Co2NiAl [I4/mmm], copper replacing nickel, sublattice concentration 1/8; PET-OMat-S (machine-learned potential); ΔE_sub: 0.5 eV
WTiSiGe [Pmm2], molybdenum replacing tungsten, sublattice concentration 1/8; r²SCAN; ΔE_sub: -0.5 eV
wurtzite MgO [P63mc], gallium replacing magnesium, sublattice concentration 1/18; TPSS (remark: doubtful: it includes the strain energy of another functional's geometry); ΔE_sub: 3.2 eV
ThNiIn [P31m], magnesium replacing indium, sublattice concentration 1/9; r²SCAN; ΔE_sub: 0.8 eV
ordered Mg0.4Zn0.6S [R3m], indium replacing magnesium (site 2 of 2), sublattice concentration 1/8; AM05 (remark: doubtful: it includes the strain energy of another functional's geometry); ΔE_sub: 2.8 eV
Sr4As2O [I4/mmm], calcium replacing strontium (10-fold site), sublattice concentration 1/20; PBEsol (remark: doubtful); ΔE_sub: 0.2 eV
WC-type NbN, titanium replacing niobium, sublattice concentration 1/18; PBEsol; ΔE_sub: -0.6 eV
WTi3Si4 [Pmm2], Mn substituting for Ti (site 1 of 3), 1 in 12; LDA (remark: doubtful: it includes the strain energy of another functional's geometry); ΔE_sub: 0.6 eV
Mo5B2Si [Fmmm], gallium replacing silicon, sublattice concentration 1/4; PET-OMat-S (machine-learned potential); ΔE_sub: 1.1 eV
AlBN2 [Pm], O substituting for N (4-fold site), 1 in 16; r²SCAN; ΔE_sub: -1.1 eV
W3MoS8 [Imm2], Fe substituting for Mo, 1 in 4; PBE+D3(BJ); ΔE_sub: 3.0 eV
Cu3NbSe4 [P-42m], Ta substituting for Nb, under -3% of biaxial strain in the (001) plane (on the ordered crystal's own axes), 1 in 4; MACE-MPA-0 (machine-learned potential); ΔE_sub: 0.0 eV
wurtzite ZnTe, iodine replacing tellurium, sublattice concentration 1/18; PBEsol (remark: doubtful); ΔE_sub: 1.0 eV
IrO2 [Pa-3], gallium replacing iridium, sublattice concentration 1/8; PBEsol; ΔE_sub: -2.2 eV
Sb2S3 [R-3m], Cl substituting for S (3-fold site), 1 in 21; rev-vdW-DF2; ΔE_sub: -0.2 eV
CuAl2S4, germanium replacing aluminum (4-fold site) in a sheet, sublattice concentration 1/8; PBEsol; ΔE_sub: 1.9 eV